Calculated properties

When wurtzite AlN with Be on 25% of the cation sites and Ge on 25% of the cation sites (stress-free, one quasi-random Al24Be12Ge12N48 cell, single domain) is calculated with DFT (LDA) (remark: not checked against measurements), the second-order elastic constant C11 is 386 GPa, the second-order elastic constant C12 is 127 GPa, the second-order elastic constant C13 is 99 GPa, the second-order elastic constant C33 is 397 GPa and the second-order elastic constant C44 is 113 GPa.